{"formula": "Ga3Al2P3As2", "sg": "No. 160", "xc": "GGA-PBE", "harmonic average of the effective mass of holes over crystal directions [m_e]": 0.228}